crystal & case & functional & remark & result \\
\hline
a-HfO$_{2}$ with 6.7 F/nm² & reaction Mo(CO)6 → Mo(CO)5* + CO, supercell area 1.19 nm², p$_{gas}$ = 10 Pa & transition-state theory on HSE06-D3(BJ)//r²SCAN+rVV10 & r2SCAN+rVV10 missed its lab check on sticking probabilities; one patch of a glass that a learned potential made; the slab has a lower form & log10 of the reverse rate constant in s⁻¹ (250 °C) 8.9; log10 of the reaction probability per collision (250 °C) -10.1 \\
bare Ru(0001) surface & bis(cyclopentadienyl)cobalt adsorbed on a full inhibitor layer of bis(dimethylamino)dimethylsilane (bound by SiMe2(NMe2)2 → SiC6H17N2* + ½ H2; 1.9 per nm²), simulation cell cross-section 1.57 nm² & transition-state theory on optB88-vdW//r²SCAN+rVV10 & not checked against measurements; with estimated vibrations & Arrhenius activation energy of molecular desorption (250 °C) 0.74 eV; log10 of the rate constant of molecular desorption in s⁻¹ (150 °C) 7.6; log10 of the rate constant of molecular desorption in s⁻¹ (250 °C) 9.3; log10 of the rate constant of molecular desorption in s⁻¹ (350 °C) 10.5 \\
bare W(110) & reaction HfCp(NMe2)3 → C11H22HfN3* + H* (by C-H scission; HfCp(NMe2)3 = (cyclopentadienyl)tris(dimethylamido)hafnium) at a full inhibitor layer of (dimethylamino)dimethyl(octyl)silane (bound by SiMe2(nOct)(NMe2) → SiC11H26N* + CH3*; 1.3 per nm²), less one molecule per cell,, 1.48 nm² cell & optB88-vdW//r²SCAN+rVV10 & not checked against measurements; the inhibitors move aside, over an unknown barrier & transition-state energy (relative to the separated reactants) -1.14 eV; activation barrier (from the adsorbed state) 0.75 eV; shift of the transition-state energy by the inhibitor (inhibited less uninhibited surface, each at its best site) 1.38 eV; reaction energy (from the separated reactants to the adsorbed products) -2.28 eV \\
TiN(111), with a full layer of O in the places of the next N, and H on one O in three, carrying the product of O-H* + RuCpEt(CO)2 → O-RuEt(CO)2* + CpH & reaction RuEt(CO)2* + H2 → RuH(CO)2* + C2H6, simulation cell cross-section 0.93 nm² & RPBE//r²SCAN+rVV10 & not checked against measurements; the precursor's own reaction is doubtful & reaction energy (from the separated reactants to the adsorbed products) 0.96 eV; reaction energy (from the separated reactants to the separated products) 0.42 eV; desorption energy of the gaseous product -0.54 eV \\
bare Cu(111) surface & TiBr4 adsorbed on a full inhibitor layer of aniline (bound by aniline → C6H6N* + ½ H2; 5.4 per nm²), simulation cell cross-section 1.48 nm² & optB88-vdW//r²SCAN+rVV10 & not checked against measurements & molecular adsorption energy (negative if bound) -0.55 eV \\
amorphous MoO3 with 4.1 OH per nm² (a model of molybdenum's native oxide) & reaction [C6H5N]H* + Ru(EtCp)2 → [C6H5N]Ru(EtCp)* + EtCpH (Ru(EtCp)2 = bis(ethylcyclopentadienyl)ruthenium) at a full inhibitor layer of aniline (bound by aniline + OH* → C6H6N* + H2O; 2.7 per nm²), less one molecule per cell,, 1.46 nm² cell & optB88-vdW//r²SCAN+rVV10 & not checked against measurements; one patch of a glass that a learned potential made & transition-state energy (relative to the separated reactants) 1.05 eV; activation barrier (from the adsorbed state) 2.30 eV; reaction energy (from the separated reactants to the adsorbed products) 0.06 eV \\
amorphous SiO$_{2}$ film surface with an areal OH density of 4.1/nm² & reaction RuCpEt(CO)2 → Ru(C5H5)Et(CO)* + CO (RuCpEt(CO)2 = dicarbonyl(cyclopentadienyl)(ethyl)ruthenium) at a full inhibitor layer of bis(dimethylamino)dimethylsilane (bound by SiMe2(NMe2)2 + H* → SiC4H12N* + C2H7N; 2.1 per nm²), simulation cell cross-section 1.45 nm² & HSE06-D3(BJ)//r²SCAN+rVV10 & not checked against measurements; one patch of a glass that a learned potential made; the slab has a lower form & reaction energy (from the separated reactants to the adsorbed products) 1.85 eV; reaction energy (from the separated reactants to the separated products) 2.03 eV \\
β-Si$_{3}$N$_{4}$(0001) with Si-H and NH surface densities of 6.0 and 6.0 nm⁻² & reaction Si-H* + HfCp(NMe2)3 → Si-NMe2* + HfH(C5H5)(NMe2)2 (HfCp(NMe2)3 = (cyclopentadienyl)tris(dimethylamido)hafnium), supercell area 1.50 nm², p$_{gas}$ = 10 Pa & transition-state theory on optB88-vdW//r²SCAN+rVV10 & r2SCAN+rVV10 missed its lab check on sticking probabilities; with estimated vibrations & log10 of the net rate per site in s⁻¹, ignoring competing reactions (150 °C) -16.7; log10 of the net rate per site in s⁻¹, ignoring competing reactions (250 °C) -14.7; log10 of the net rate per site in s⁻¹, ignoring competing reactions (350 °C) -13.2; log10 of the net rate per site in s⁻¹, ignoring competing reactions (450 °C) -12.2 \\